First-principles data

r2SCAN run on LuPd₂Pt (space group P4/mmm) finished: magnetic moment per atom = 0.00 μ_B/atom
r2SCAN+rVV10 run on Sr₂AcN₂ (space group P-3m1) finished: magnetic moment per atom = 0.00 μ_B/atom